When one impact of a neutral 25 eV Ar atom on initially bare Si(100), with buckled dimers (p(2×2)), after adding 10.2 Cl per nm² (incident along the normal, aimed at a point 0.1 Å from the middle of the widest gap between the top atoms, on a line that passes 0.29 Å from Cl 1.1 Å below the top and 0.60 Å from Si 3.0 Å below the top, slab at 0 K, at the moment of the greatest force on the projectile) is calculated with RPBE on r2SCAN geometries (remark: not checked against measurements; one trajectory, not a mean), the potential energy relative to the slab at rest and the projectile at infinity is 13.28 eV.